Task: estimate the HSE06 result for the (010) ZrTaC2 surface [Pmmn] (6.8 Å thin film) (remark: doubtful: it includes the strain energy of another functional's geometry).
Answer: surface energy γ 1.6 J/m^2

Q: What does r²SCAN give for a 2D form of RhClI2 [C2/m] (2 monolayers)?
A: The valence band maximum below the vacuum level is 5.9 eV.

Q: What does r²SCAN give for the (100) LaRuFeP2 surface [I-4m2] (9.8 Å thin film)?
A: The work function Φ is 4.2 eV.

Task: estimate the PBEsol result for Sr2MgSb2 [Cmc21].
Answer: formation energy per atom -0.9 eV atom⁻¹

Task: estimate the PBEsol+DMFT result for VNbO4 [Cmm2].
Answer: highest long-lived on-site d-electron moment in the paramagnetic (PM) phase 1.919 μ_B and instantaneous d-shell moment (maximum over sites) 2.164 μ_B

Q: What does rVV10 give for Cl(Se) (site 1 of 4) in ordered PtSe1.6Te0.4 [P-1] (on 1 of 16 sublattice sites)?
A: The ΔE_sub is 0.1 eV.

Task: estimate the PBEsol result for the (010) YPtAl surface [Pnma] (6.6 Å thin film).
Answer: work function Φ 4.0 eV

Task: estimate the r²SCAN result for Re(W) in WAlO4 [Cmmm] (on 1 of 4 sublattice sites).
Answer: total magnetic moment per cell 1 μ_B

Task: estimate the PBEsol+DMFT result for Cs(Ba) (9-fold site) in Ba3MnSb2O6 [P-3] (on 1 of 9 sublattice sites).
Answer: highest long-lived on-site d-electron moment in the paramagnetic (PM) phase 4.784 μ_B and instantaneous d-shell moment (maximum over sites) 4.807 μ_B

Task: estimate the r2SCAN+D3(BJ) result for Ta(Sn) (site 1 of 2) in ZrSnS4 [P1] (on 1 of 4 sublattice sites).
Answer: ΔE_sub -2.3 eV

Task: estimate the HSE06 result for a neutral Sb-on-Al antisite (site 4 of 5) in InAl5P5Sb [Cm] (36-atom cell, from the pure elements) (remark: doubtful: it includes the strain energy of another functional's geometry).
Answer: energy of formation 2.6 eV

Task: estimate the PET-OMat-S (machine-learned potential) result for the (100) surface of CoTi2Si2 [P4/mbm] (8.8 Å film).
Answer: surface energy γ 2.2 J/m^2

Q: What does r2SCAN+SOC give for the (10-10) MgScPt surface [P-62m] (18.4 Å thin film) (remark: doubtful: it includes the strain energy of another functional's geometry)?
A: The surface energy γ is 1.3 J/m^2.

Q: What does PET-MAD-S 1.6 (machine-learned potential) give for SrMgAgAuZn [C2]?
A: The alloy formation enthalpy from the Imm2 parent compounds SrMgAg2Zn and SrMgAu2Zn is -26.8 meV atom⁻¹.

Task: estimate the HSE06 result for the (11-20) Li4SrBi2 surface [R-3m] (7.2 Å thin film).
Answer: mean NN distance 2.805 Å, geometric slab thickness excluding atomic radii 4.949 Å and minimum distance between any two atoms 2.653 Å

Task: estimate the EAM (force field) result for the (110) TaW surface [Fd-3m] (6.8 Å thin film).
Answer: surface energy γ 2.3 J/m^2